Simulation summary

[r2SCAN on HSE06 geometries] hexagonal gallium mononitride, Be_Ga–Vac_Ga center, charge -1, spin 3/2, about C1 symmetry, nucleus: Be with 4 N at 1.76 to 1.82 Å, part of the defect, 1.76 Å from the atom with the most spin: isotropic hyperfine coupling constant for ⁹Be = 1.71 MHz, ⁹Be dipolar HFC constant A_dip (A∥ = A_iso + 2A_dip) = -0.37 MHz, quadrupole interaction constant eQV_zz/h for ⁹Be = -0.15 MHz, Voronoi spin population of the atom = -0.006 electrons
[r2SCAN on HSE06 geometries] C (carbon) (Fd-3m), Be_C–Vac_C center, charge -1, spin 1/2, about Cs symmetry, nucleus: Be with 3 C at 1.74 to 1.81 Å, part of the defect, 2.31 Å from the atom with the most spin: isotropic hyperfine coupling constant for ⁹Be = 9.07 MHz, ⁹Be dipolar HFC constant A_dip (A∥ = A_iso + 2A_dip) = -0.82 MHz, quadrupole interaction constant eQV_zz/h for ⁹Be = -0.60 MHz, Voronoi spin population of the atom = -0.021 electrons